amine-functionalized monoclinic HfO2(001) bearing 3.8 bridging NH2 and 3.8 bridging OH groups per square nanometer, reaction O-H* + MoCl5 → O-MoCl4* + HCl, 1.06 nm² surface unit cell, gas-phase pressure of 10 Pa
functional: transition-state theory on HSE06-D3(BJ)//r2SCAN+rVV10
remark: r2SCAN+rVV10 missed its lab check on sticking probabilities; the adsorbed molecule has a nearly broken bond; the slab has a lower form; with estimated vibrations
Arrhenius activation energy referenced to the adsorbed state at 250 °C: 0.65 eV
log10 of the rate constant from the adsorbed state in s⁻¹ at 250 °C: 7.4

Si0.5Ge0.5(100), with OH on each dimer's Si and H on its Ge, on alternate sides of the row, reaction Ge-H* + MoOCl4 → Ge-(MoOCl4·H)*, 1.22 nm² cell
functional: HSE06-D3(BJ)//r2SCAN+rVV10
remark: r2SCAN+rVV10 missed its lab check on barriers; one random arrangement of the alloy
ETS − E(separated reactants): -0.55 eV

bare TiN(100), reaction ZnEt2 → ZnEt* + Et* (ZnEt2 = diethylzinc) at a full inhibitor layer of aniline (bound by aniline → C6H6N* + ½ H2; 4.5 per nm²), 1.78 nm² cell, gas at 10 Pa
functional: transition-state theory on rev-vdW-DF2//r2SCAN+rVV10
remark: not checked against measurements; the product can fall back, so it assumes a further step that takes 1 s; with estimated vibrations
log10 of the net rate per site in s⁻¹ at 150 °C, ignoring competing reactions: -33.1
log10 of the net rate per site in s⁻¹ at 250 °C, ignoring competing reactions: -29.4
log10 of the net rate per site in s⁻¹ at 350 °C, ignoring competing reactions: -26.8

hydroxylated hexagonal La2O3(0001) slab with a surface OH concentration of 10.0 nm⁻², reaction [C6H6N]* + HfCl4 → Cl* + [C6H6N]HfCl3 at a full inhibitor layer of aniline (bound by aniline + OH* → C6H6N* + H2O; 3.3 per nm²), 1.20 nm² surface unit cell, gas-phase pressure of 10 Pa
functional: transition-state theory on ωB97M-V//r2SCAN+rVV10
remark: not checked against measurements; from a constrained structure, not a true saddle; the constraint may raise the top; the products lie above the transition state; the slab has a lower form; the surface has many forms, and lower ones may exist; with estimated vibrations
Arrhenius activation energy referenced to the adsorbed state at 250 °C: 0.27 eV
log10 of the rate constant from the adsorbed state in s⁻¹ at 250 °C: 10.5
log10 γ (γ = reaction probability per collision) at 250 °C: -0.5

bare cubic TaN(100), distorted, reaction [C2H5O]* + HfCl4 → Cl* + [C2H5O]HfCl3 at a full inhibitor layer of ethanol (bound by EtOH → C2H5O* + ½ H2; 7.8 per nm²), less one molecule per cell,, 1.54 nm² cell
functional: r2SCAN+rVV10
remark: not checked against measurements; a higher saddle may lie on the way; an unconfirmed saddle; the ideal slab's distortion is peculiar to this cell
ETS − E(separated reactants): 2.06 eV

Si(100)(2×1) saturated with one NH2/H pair per dimer (all NH2 on one side of the row), reaction N-H* + RuCp2 → N-Ru(C5H5)* + CpH (RuCp2 = bis(cyclopentadienyl)ruthenium), 1.18 nm² surface unit cell, gas-phase pressure of 10 Pa
functional: transition-state theory on rev-vdW-DF2//r2SCAN+rVV10
remark: this method missed its lab check on sticking probabilities; a higher saddle may lie on the way; an upper limit; with estimated vibrations
log10 of the net rate per site in s⁻¹ at 150 °C, ignoring competing reactions: -17.4
log10 of the net rate per site in s⁻¹ at 250 °C, ignoring competing reactions: -13.9
log10 of the net rate per site in s⁻¹ at 350 °C, ignoring competing reactions: -11.5
log10 of the net rate per site in s⁻¹ at 450 °C, ignoring competing reactions: -9.8

Mo(110) with a (2×1) overlayer of 0.5 ML O in threefold hollow sites, tricarbonyl(trimethylenemethane)ruthenium adsorbed on a full inhibitor layer of aniline (bound by aniline → C6H6N* + ½ H2; 3.9 per nm²), less one molecule per cell,, 1.82 nm² surface unit cell, gas-phase pressure of 10 Pa
functional: transition-state theory on rev-vdW-DF2//r2SCAN+rVV10
remark: not checked against measurements; with estimated vibrations
log10 of the equilibrium site occupancy (fraction of sites) by the intact molecule at 250 °C, neglecting reactions: -9.9

hydroxylated w-ZnO(0001) with 5.6 bridging OH nm⁻², reaction O-H* + HfCl4 → O-HfCl3* + HCl at a full inhibitor layer of (dimethylamino)trimethylsilane (bound by SiMe3(NMe2) + H* → SiC3H9* + C2H7N; 2.8 per nm²), less one molecule per cell,, cell footprint 1.44 nm²
functional: HSE06-D3(BJ)//r2SCAN+rVV10
remark: not checked against measurements; the polar slab has an unscreened field
reaction energy including product desorption, relative to the separated reactants: -2.42 eV